Calculated properties

| formula | symmetry | case | theory | remark | result |
|---|---|---|---|---|---|
| gallium nitride (GaN) | - | complex formed by In incorporated on the Ga sublattice and Si incorporated on the Ga sublattice, charge state +1, C1 symmetry | HSE06 at r2SCAN's lattice | - | average distance between the defect Si atom and 4 neighboring N atoms 1.776 Å |
| boron nitride (BN) | F$\bar{4}$3m | complex formed by Si incorporated on the B sublattice and a missing B atom, charge state +1, Cs symmetry | DFT-r2SCAN | the ground state's spin is unsure | average distance between the defect Si atom and 4 neighboring N atoms 1.681 Å; net integrated spin magnetization 3 μB |